Calculations on Li<sub>2</sub>SiO<sub>3</sub> (lithium metasilicate) (space group Cmc2<sub>1</sub>, no. 36) with HSE06 hybrid DFT yield a computed smallest direct gap of 7.50 eV and a computed SOC-corrected band gap of 7.17 eV. Calculations on GaTi<sub>4</sub>Se<sub>4</sub>S<sub>4</sub> (space group F-43m, no. 216) with HSE06 hybrid DFT yield a computed smallest direct gap of 1.20 eV. With GW (G₀W₀@r2SCAN), we obtain for BeZnSn2As4 (space group I-42m) a computed smallest direct gap of 0.99 eV, a quasiparticle renormalization factor Z at the VBM of 0.75, a renormalisation factor Z at the conduction-band minimum of 0.77, a computed SOC-corrected band gap of 0.80 eV and a computed smallest same-k valence-to-conduction gap with SOC of 0.89 eV. With HSE06 hybrid DFT, we obtain for C<sub>11</sub>H<sub>11</sub>N<sub>3</sub>O<sub>4</sub> (space group P-1, no. 2) a computed smallest direct gap of 2.95 eV and a computed SOC-corrected band gap of 2.92 eV.